DFT results

Formula & Space group & Case & Method & Remark & Result \\
\hline
K$_{2}$ZnGe$_{2}$O$_{6}$ & C222$_{1}$, orthorhombic & CB electrons & HSE06 + SOC & - & Seebeck coefficient at 600 K (doping 1e+18 per cm³) -472 μV/K; Seebeck coefficient at 600 K (doping 1e+19 per cm³) -277 μV/K; Seebeck coefficient at 600 K (doping 1e+20 per cm³) -109 μV/K \\
Cu$_{2}$InGaTe$_{4}$ & I$\bar{4}$2m, tetragonal & CB electrons & r²SCAN + SOC & The undoped crystal's own electrons and holes change the coefficient by 10 μV/K or more up to 10¹⁸ per cm³ at 300 K, up to 10¹⁹ at 600 K and up to 10¹⁹ at 900 K, and the second set's often at heavier doping and lower temperature too. Those values hang on the gap, and on giving electrons and holes the same relaxation time. r2SCAN usually makes a gap too narrow. HSE06 gives these bands a gap of 0.62 eV & Seebeck coefficient at 600 K (doping 1e+18 per cm³) -122 μV/K; Seebeck coefficient at 600 K (doping 1e+19 per cm³) -189 μV/K; Seebeck coefficient at 600 K (doping 1e+20 per cm³) -95 μV/K \\
columbite MgNb$_{2}$O$_{6}$ & - & p-type transport & HSE06 + SOC & - & Seebeck coefficient at 600 K (doping 1e+18 per cm³) 819 μV/K; Seebeck coefficient at 600 K (doping 1e+19 per cm³) 621 μV/K; Seebeck coefficient at 600 K (doping 1e+20 per cm³) 423 μV/K; Seebeck coefficient at 600 K (doping 1e+21 per cm³) 227 μV/K \\
As$_{2}$Se$_{2}$S & C2/m, monoclinic & CB electrons & HSE06 + SOC & - & Seebeck coefficient at 600 K (doping 1e+18 per cm³) -477 μV/K; Seebeck coefficient at 600 K (doping 1e+19 per cm³) -287 μV/K; Seebeck coefficient at 600 K (doping 1e+20 per cm³) -134 μV/K; Seebeck coefficient at 600 K (doping 1e+21 per cm³) -54 μV/K \\
Au$_{3}$NbTe$_{2}$Se$_{2}$ & Cmm2, orthorhombic & p-type transport & r²SCAN + SOC & The undoped crystal's own electrons and holes change the coefficient by 10 μV/K or more up to 10¹⁸ per cm³ at 900 K, and the second set's often at heavier doping and lower temperature too. Those values hang on the gap, and on giving electrons and holes the same relaxation time. r2SCAN usually makes a gap too narrow. HSE06 gives these bands a gap of 1.46 eV & Seebeck coefficient at 600 K (doping 1e+18 per cm³) 493 μV/K; Seebeck coefficient at 600 K (doping 1e+19 per cm³) 303 μV/K; Seebeck coefficient at 600 K (doping 1e+20 per cm³) 164 μV/K; Seebeck coefficient at 600 K (doping 1e+21 per cm³) 89 μV/K \\
Al$_{5}$O$_{6}$(BO$_{3}$) & Cmc2$_{1}$, orthorhombic & p-type transport & r²SCAN + SOC & The holes are so heavy that they may hop rather than move in bands, which the calculation assumes & Seebeck coefficient at 600 K (doping 1e+18 per cm³) 800 μV/K; Seebeck coefficient at 600 K (doping 1e+19 per cm³) 602 μV/K; Seebeck coefficient at 600 K (doping 1e+20 per cm³) 403 μV/K; Seebeck coefficient at 600 K (doping 1e+21 per cm³) 201 μV/K \\
Sr$_{2}$TiO$_{4}$ & P2$_{1}$/c, monoclinic & p-type transport & HSE06 + SOC & The holes are so heavy that they may hop rather than move in bands, which the calculation assumes & Seebeck coefficient at 600 K (doping 1e+18 per cm³) 778 μV/K; Seebeck coefficient at 600 K (doping 1e+19 per cm³) 579 μV/K; Seebeck coefficient at 600 K (doping 1e+20 per cm³) 381 μV/K; Seebeck coefficient at 600 K (doping 1e+21 per cm³) 186 μV/K \\
Na$_{2}$TeO$_{3}$ & P2$_{1}$/c, monoclinic & p-type transport & HSE06 + SOC & - & Seebeck coefficient at 600 K (doping 1e+18 per cm³) 638 μV/K; Seebeck coefficient at 600 K (doping 1e+19 per cm³) 440 μV/K; Seebeck coefficient at 600 K (doping 1e+20 per cm³) 246 μV/K; Seebeck coefficient at 600 K (doping 1e+21 per cm³) 78 μV/K \\